## Ti$_{6}$Zn$_{2}$Al$_{3}$In [I4mm]
r2SCAN+SOC results
remark: doubtful: it includes the strain energy of another functional's geometry
energy of mixing from Ti3ZnAl2 and Ti3ZnIn2 in the P4/mmm structure: 3.256 meV/atom